{"compound": "K2YBiS4", "space_group": "P2/m", "method": "HISS+SOC", "lowest zone-center optical phonon frequency (negative if imaginary) [1/cm]": -27.45}
{"compound": "CsHgF", "space_group": "P4/nmm", "method": "PET-MAD-S 1.6 (machine-learned potential)", "lowest zone-center optical phonon frequency (negative if imaginary) [1/cm]": 20.23}
{"compound": "YCoZnAl2", "space_group": "I4mm, No. 107", "method": "r2SCAN", "lowest zone-center optical phonon frequency (negative if imaginary) [1/cm]": 111.2}
{"compound": "ZrPdAl", "space_group": "P63/mmc, No. 194", "method": "EAM (force field)", "lowest zone-center optical phonon frequency (negative if imaginary) [1/cm]": -69.09}
{"compound": "As4Se3", "space_group": "R-3m", "system": "at 1.5 GPa", "method": "rev-vdW-DF2", "lowest zone-center optical phonon frequency (negative if imaginary) [1/cm]": 43.32}
{"compound": "AlGaNP", "space_group": "P1, No. 1", "system": "[100] axis strained uniaxially by +0.75%", "method": "r2SCAN", "lowest zone-center optical phonon frequency (negative if imaginary) [1/cm]": 112.8}
{"compound": "Ba3MgO", "space_group": "Pm-3m, No. 221", "system": "+1% isotropic strain within the (001) plane", "method": "LDA", "lowest zone-center optical phonon frequency (negative if imaginary) [1/cm]": 42.44}
{"compound": "CaCuPtSi2", "space_group": "I-4m2, No. 119", "system": "+2.4% isotropic strain within the (001) plane", "method": "HSE06", "lowest zone-center optical phonon frequency (negative if imaginary) [1/cm]": 71.36}
{"compound": "In2Al3As4Sb", "space_group": "R3m, No. 160", "system": "lattice parameters set to In2Al3P4Sb values", "method": "SevenNet-l3i5 (machine-learned potential)", "lowest zone-center optical phonon frequency (negative if imaginary) [1/cm]": 24.51}
{"compound": "Fr2AgGaF6", "space_group": "Fm-3m, No. 225", "system": "-1.5% isotropic strain within the (111) plane", "method": "PET-MAD-S 1.6 (machine-learned potential)", "lowest zone-center optical phonon frequency (negative if imaginary) [1/cm]": 66.57}
{"compound": "MgSc3O", "space_group": "Pm-3m, No. 221", "system": "sheared by +3% between the [110] and [001] axes", "method": "SevenNet-l3i5 (machine-learned potential)", "lowest zone-center optical phonon frequency (negative if imaginary) [1/cm]": 58.64}
{"compound": "V2Ru", "space_group": "I4/mmm", "method": "LDA", "lowest zone-center optical phonon frequency (negative if imaginary) [1/cm]": 200.0}
{"compound": "Ga4AlP4As", "space_group": "I-4m2, No. 119", "method": "GFN1-xTB (tight binding)", "lowest zone-center optical phonon frequency (negative if imaginary) [1/cm]": 61.60}
{"compound": "ZnCd4S2Se3", "space_group": "R3m, No. 160", "system": "(0001) plane strained biaxially by +2%, remaining dimensions unchanged", "method": "PBEsol", "lowest zone-center optical phonon frequency (negative if imaginary) [1/cm]": 27.01}
{"compound": "RbTaSI4", "space_group": "C2, No. 5", "method": "optB88-vdW", "lowest zone-center optical phonon frequency (negative if imaginary) [1/cm]": 46.78}
{"compound": "CdB2PbO6", "space_group": "R-3, No. 148", "system": "-1.2% isotropic strain within the (10-10) plane", "method": "PBEsol", "lowest zone-center optical phonon frequency (negative if imaginary) [1/cm]": 111.5, "direction-averaged optical dielectric constant": 4.613, "n_avg (long-wavelength limit, mean over directions)": 2.148}
{"compound": "Sn2TiTe6", "space_group": "C2/m, No. 12", "method": "rev-vdW-DF2", "lowest zone-center optical phonon frequency (negative if imaginary) [1/cm]": 23.22}
{"compound": "Y3Au2Si", "space_group": "P4/mmm", "method": "PBEsol", "lowest zone-center optical phonon frequency (negative if imaginary) [1/cm]": 37.86}
{"compound": "LaLuSe3", "space_group": "Pnma, No. 62", "method": "r2SCAN", "lowest zone-center optical phonon frequency (negative if imaginary) [1/cm]": 27.24, "direction-averaged optical dielectric constant": 7.219, "n_avg (long-wavelength limit, mean over directions)": 2.687}
{"compound": "BaMgHg2Al2", "space_group": "P-3m1, No. 164", "system": "lattice parameters set to BaMgAu2Al2 values", "method": "PBEsol", "lowest zone-center optical phonon frequency (negative if imaginary) [1/cm]": 52.11}
{"compound": "ZrAuIn2", "space_group": "P4/mmm", "method": "LDA", "lowest zone-center optical phonon frequency (negative if imaginary) [1/cm]": 64.09}
{"compound": "TiTaRuAl", "space_group": "Pmmm, No. 47", "method": "HSE06", "lowest zone-center optical phonon frequency (negative if imaginary) [1/cm]": 130.8}
{"compound": "VIr2Zn", "space_group": "P4/mmm, No. 123", "system": "(001) plane strained biaxially by +2%, remaining dimensions unchanged", "method": "PBEsol", "lowest zone-center optical phonon frequency (negative if imaginary) [1/cm]": 79.16}
{"compound": "TaAgCo4", "space_group": "F-43m, No. 216", "method": "HSE06", "remark": "doubtful: the run may have ended in a false, metastable or unconverged electronic or spin state", "lowest zone-center optical phonon frequency (negative if imaginary) [1/cm]": -171.7}
{"compound": "Rb4SSe", "space_group": "P4/mmm, No. 123", "system": "(001) plane strained biaxially by +1%, remaining dimensions unchanged", "method": "WC", "lowest zone-center optical phonon frequency (negative if imaginary) [1/cm]": 45.08}
{"compound": "K2SnSTe2", "space_group": "P3m1, No. 156", "method": "HSE06", "lowest zone-center optical phonon frequency (negative if imaginary) [1/cm]": 34.91}
{"compound": "HfTaPt10", "space_group": "C2/m, No. 12", "system": "-1% isotropic strain within the (001) plane", "method": "r2SCAN", "lowest zone-center optical phonon frequency (negative if imaginary) [1/cm]": 69.79}
{"compound": "In2Ga2AsP2Sb", "space_group": "P2, No. 3", "system": "under 2 GPa pressure", "method": "PBEsol", "lowest zone-center optical phonon frequency (negative if imaginary) [1/cm]": 47.56}
{"compound": "Cu4P", "space_group": "I4/m, No. 87", "method": "SOGGA", "lowest zone-center optical phonon frequency (negative if imaginary) [1/cm]": 118.3}
{"compound": "WMoO6", "space_group": "R3m, No. 160", "method": "AM05", "lowest zone-center optical phonon frequency (negative if imaginary) [1/cm]": 24.15}
{"compound": "V2PdN", "space_group": "R3m, No. 160", "method": "PBEsol", "lowest zone-center optical phonon frequency (negative if imaginary) [1/cm]": 115.5, "phonon-limited basal-plane resistivity at 300 K [μΩ·cm]": 19.16, "ρ_ph(300 K) along c [μΩ·cm]": 34.05, "total EPC strength λ": 0.330, "electron MFP at 300 K [nm]": 5.449}
{"compound": "antifluorite Ca2Ge", "method": "PET-OMat-S (machine-learned potential)", "lowest zone-center optical phonon frequency (negative if imaginary) [1/cm]": 152.1, "Tr(κ_L)/3 at 300 K [W m⁻¹ K⁻¹]": 4.654, "directionally averaged lattice thermal conductivity at 300 K without isotope scattering [W m⁻¹ K⁻¹]": 4.780}